{"compound": "fluorite-type cobalt disilicide (111)", "space_group": "Fm-3m", "system": "18.4 Å film", "method": "optB86b-vdW", "remark": "doubtful: it includes the strain energy of another functional's geometry", "surface energy σ [J/m²]": 1.79}